First-principles data

Q: What does HSE06-D3(BJ)//r2SCAN+rVV10 give for an inhibitor layer of butyltrihydroxysilane (bound by Si(nBu)(OH)3 + OH* → SiC4H11O3* + H2O) on non-crystalline Al₂O₃ with 7.2 surface OH groups per square nanometer (slab cell with a surface area of 1.11 nm²) (remark: r2SCAN+rVV10 missed its lab check on layers' densities and losses; one patch of a glass that a learned potential made; sensitive to the site; the slab has a lower form)?
A: The reaction energy per added molecule (from 0 to 0.9 per nm²) is -1.49 eV, the reaction energy per added molecule (from 0.9 to 1.8 per nm²) is -1.21 eV, the reaction energy per added molecule (from 1.8 to 2.7 per nm²) is -1.06 eV, the reaction energy per added molecule (from 2.7 to 3.6 per nm²) is -1.06 eV and the reaction energy per added molecule (from 3.6 to 4.5 per nm²) is -0.05 eV.